Computed values

## amorphous In-Ga-Zn-O (In:Ga:Zn = 3:1:1), O atom (neighbours Ga at 1.81 Å (which has 4 O), In at 2.07 Å (5 O), In at 2.14 Å (6 O)), quenched structure 2, no defects, broadening of 1 eV, energy axis shifted so the ZnO peak matches experiment
r2SCAN with a full core hole results
remark: not checked against measurements; a learned potential made the glass
peak cross-section of the O K-edge absorption (1st of 3 peaks): 1.12 Mb
peak cross-section of the O K-edge absorption (2nd of 3 peaks): 0.82 Mb
peak cross-section of the O K-edge absorption (3rd of 3 peaks): 0.38 Mb

## *AlH₂(CH₂CHCH₂) → *AlH(CH₂CHCH₂) + *H on the Al/Co-terminated CoAl(110) facet
RPBE//rev-vdW-DF2 results
remark: this method puts whole depositions too far uphill
reaction energy (each species adsorbed separately): 0.25 eV

## gas-phase dissociative electron attachment e⁻ + GeHMeCl2 → GeMeCl2⁻ + H
CCSD(T)//ωB97X-D3(BJ) results
remark: not checked against measurements
thermochemical threshold energy at 0 K: 0.58 eV

## Σ5 (430)/(100)[001] asymmetric tilt grain boundary in bcc Nb
r²SCAN results
remark: not checked against measurements; may depend on the cell's size
work of separation to the crystal's plain, relaxed faces: 3.47 J/m²

## InP (indium phosphide), Au atom occupying an In lattice site, 1E20 defects/cc, defect charge -2, free-carrier scattering off
r2SCAN + T-matrix and Boltzmann transport results
remark: this method missed its lab check on dopants that give free carriers; the defect's scattering is probably a little low
lattice thermal conductivity at 300 K (with only the defect's force-constant change): 27.4 W/(m K)

## gas-phase ion-pair formation e⁻ + tBu → CMe2⁺ + CH3⁻ + e⁻, parent molecule: tert-butyl radical
CCSD(T)//ωB97X-D3(BJ) results
remark: not checked against measurements
thermochemical threshold energy at 0 K: 11.59 eV

## zinc-blende SiGe in F-43m, Ru on Si's site, an ordered alloy, in its lowest form at each charge
DD-r2SCAN results
remark: the same atoms are lower as another defect; not checked against measurements
isotropic principal value of the elastic dipole (positive if it expands the crystal) (charge 0): -0.4 eV

## hydroxylated monoclinic ZrO₂(-111) facet bearing 4.5 bridging OH groups per square nanometer, reaction O-H* + Ru(tmm)(CO)3 → O-Ru(CO)3(tmm·H)* (Ru(tmm)(CO)3 = tricarbonyl(trimethylenemethane)ruthenium) at a full inhibitor layer of 3-hexyne (bound by hexyne + H* → C6H11*; 3.0 per nm²), 1.33 nm² of surface per supercell
optB88-vdW//r2SCAN+rVV10 results
remark: not checked against measurements; a higher saddle may lie on the way
transition-state energy (relative to the separated reactants): 2.89 eV
activation barrier (from the adsorbed state): 3.51 eV
shift of the transition-state energy by the inhibitor (inhibited less uninhibited surface, each at its best site): 2.77 eV

## β-silicon nitride in P6₃/m, pair made of an Al atom occupying a Si lattice site and a C atom occupying a Si lattice site, q = 0, S = 1/2, approximately C1 symmetry
PBEsol on HSE06 geometries results
net spin on all the Al atoms: 0.00 electrons
net spin on all the C atoms: 0.00 electrons
net spin on all the N atoms: 0.97 electrons
net spin on all the Si atoms: 0.03 electrons

## phosphosilicate glass with one P to eight Si (modelled as Si32P4O74), reaction P-O + H2 → P-H + H-O of one molecule with one P-O bond, at one 1.55 Å bond picked as typical, with the attacked P bonded to 4 O, and the leaving O to 1 P and 1 Si at an angle of 145° to the bond
PBE0-D3(BJ) on r2SCAN+rVV10 geometries results
remark: the glass is a bond-switching model; the highest of 2 saddles; the H passes by way of another atom; a higher saddle may lie on the way
calculated gap of the cell at Γ (at the transition state): 6.55 eV

## gaseous MoO⁺, quartet, cation of: molybdenum monoxide
PBE0-D3(BJ)//ωB97X-D3(BJ) results
remark: a ground state's spin is unsure
electronic energy of the doublet relative to the quartet: 0.23 eV

## CaF₂(111) surface, reaction Ca* + 2 F* + HCl(g) → Ca vacancy + CaFCl(g) + HF(g) at a top Ca atom (originally bonded to 7 F), periodic surface cell, 1.52 nm² in area
HSE06-D3(BJ)//r2SCAN+rVV10 results
remark: r2SCAN+rVV10 missed its lab check on which materials etch
overall reaction energy per atom removed: 6.13 eV

## amorphous Al₂O₃ with 7.2 OH/nm², reaction [C2H3O2]* + HfCl4 → Cl* + [C2H3O2]HfCl3* at a full inhibitor layer of acetic acid (bound by AcOH + OH* → C2H3O2* + H2O; 5.4 per nm²), 1.11 nm² of surface per supercell
HSE06-D3(BJ)//r2SCAN+rVV10 results
remark: not checked against measurements; one patch of a glass that a learned potential made; the reference layer relaxed to a lower form; the slab has a lower form
transition-state energy (relative to the separated reactants): 0.31 eV
activation barrier (from the adsorbed state): 2.15 eV
reaction energy (from the separated reactants to the adsorbed products): 0.30 eV

## CHCHO(ads) → CHCO(ads) + H(ads) on the Mo(111) surface
r2SCAN+rVV10//rev-vdW-DF2 results
remark: the same calculation in rev-vdW-DF2 missed its lab check
activation barrier from the adsorbed reactant: 0.41 eV

## RuTi in Pm-3m, neutral Ru vacancy, removed Ru referred to the pure element
RPBE on rescaled r2SCAN geometries results
remark: not checked against measurements
defect formation energy: 2.50 eV

## regular O atom near the interface of amorphous Al₂O₃ on bixbyite In₂O₃(001), 1.9 Å into the amorphous Al2O3 from interface 2, total charge +1, reaction: O-H → H on another O, sought towards the channel's middle
r2SCAN + harmonic transition-state theory results
remark: one path at one site in one model; only H's modes are counted; no tunnelling; not checked against measurements
kinetic isotope effect on the forward rate, hydrogen over deuterium (at 125 °C): 3.5
kinetic isotope effect on the forward rate, hydrogen over deuterium (at 400 °C): 2.3
kinetic isotope effect on the reverse rate, hydrogen over deuterium (at 125 °C): 3.6
kinetic isotope effect on the reverse rate, hydrogen over deuterium (at 400 °C): 2.3

## transition state for F diffusion into Al/Sc-terminated Al₃Sc(111), θ_F = 1.1 atoms/nm², between the lowest surface minimum and the lowest subsurface minimum at depth ≤ 2.15 Å
rev-vdW-DF2 results
vibrational frequency of F in the fixed host (lower of two modes across the path): 246 cm⁻¹
vibrational frequency of F in the fixed host (higher of two modes across the path): 252 cm⁻¹

## amorphous SiO₂ with 4.1 OH/nm², full inhibitor layer of p-toluidine (bound by toluidine + OH* → C7H8N* + H2O), lateral cell area 1.45 nm², 3.4 molecules per square nanometre
optB88-vdW//r2SCAN+rVV10 results
remark: r2SCAN+rVV10 missed its lab check on layers' densities and losses; one patch of a glass that a learned potential made; the full layer is unfavourable at 200 °C and 100 Pa; the slab has a lower form; this layer may not form
mean reaction energy per molecule: -0.05 eV
reaction energy of putting back the most weakly held molecule: -0.15 eV

## InMe3 adsorbed on bare monoclinic HfO2(-111), molecular adsorption, coverage 0.76 nm⁻²
rev-vdW-DF2//r2SCAN+rVV10 results
remark: not checked against measurements
adsorption energy (negative if bound): -1.16 eV

## layered hexagonal phase of GaN containing zinc at 4.17% and tantalum at 2.08% of the cation sites, constrained to stay flat, fully relaxed, single Ga₄₅Zn₂TaN₄₈ SQS
r²SCAN results
remark: not checked against measurements
energy relative to the wurtzite phase: 449.3 meV per formula unit

## Cr on W's site beside O on Se's site in free-standing monolayer 2H-WSe2
HSE results
remark: may be a broken-symmetry spin state; such sites, shapes and spins missed their lab check
net spin moment (charge 0): 0.0 μB
net spin moment (charge -1): 1 μB

## rock salt ZnO with Li on 4.17% of the cation sites and In on 4.17% of the cation sites, stress-free, one quasi-random Zn44Li2In2O48 cell
DFT-LDA results
remark: not checked against measurements
lattice constant a: 4.226 Å

## hydrogenated a-SiC containing 42 atom % H (Si₄₀C₄₄H₆₀ supercell), reaction Si-CH3 + HCl → Si-Cl + CH4 of one molecule with one Si-CH3 bond, at one 1.89 Å bond picked for a low product, with the attacked Si bonded to 4 C, and the leaving C to 3 H and 1 Si at angles of 104°, 109° and 122° to the bond
rev-vdW-DF2 on r2SCAN+rVV10 geometries results
remark: the same calculation in r2SCAN+rVV10 missed its lab check on reaction energies; the glass is a bond-switching model
reaction energy (from the free gas and the empty glass, with the by-product removed to the gas, negative if favourable): -1.31 eV

## gas-phase dissociative ionization e⁻ + CuEt → Cu + C2H5⁺ + 2 e⁻
B2GP-PLYP-D3(BJ)//ωB97X-D3(BJ) results
remark: not checked against measurements
thermochemical threshold energy at 0 K: 10.28 eV